* LiFeO2 (Fd-3m), ion: Li, by: vacancy, directions: 1: a learned potential (on structures that it relaxed and DFT didn't) Li vacancy migration barrier along the lowest-energy path (machine-learning potential) 0.26 eV
* LiFeSnO4 (Pnma), ion: Li, by: vacancy, directions: 1: a learned potential (on structures that it relaxed and DFT didn't) Li vacancy migration barrier along the lowest-energy path (machine-learning potential) 0.23 eV